Q: What does HSE06 give for the (100) facet of Ga4Ca [I4/mmm] (13.0 Å thick layer) (remark: doubtful: it includes the strain energy of another functional's geometry)?
A: The E_surf is 0.67 J m-2.

Q: What does r2SCAN+SOC give for the (010) facet of ZrGe [Cmcm] (5.0 Å thick layer) (remark: doubtful: it includes the strain energy of another functional's geometry)?
A: The E_surf is 1.34 J m-2.

Task: estimate the r2SCAN+SOC result for the (10-10) surface of Ca2Pd4InSn [P-3m1] (7.9 Å film).
Answer: E_surf 1.17 J m-2

Q: What does AM05 give for the (110) facet of ZnCaBa4 [P4/mmm] (8.7 Å thick layer)?
A: The E_surf is 0.57 J m-2.